First-principles data

Crystal; Space group; Theory; Remark; Result
Ca3MgMo4O16; C2; PBEsol; doubtful; average electron effective mass 8.13 m_0
FeS4Zn3; I-42m; PBEsol; -; lowest zone-center optical phonon frequency (negative if imaginary) 90.91 cm-1
Hf3Ta2N5; C2/m; r2SCAN; -; V/N 11.2 A^3/atom
AuAg4; Immm; SevenNet-l3i5 (machine-learned potential); -; lowest zone-center optical phonon frequency (negative if imaginary) 46.88 cm-1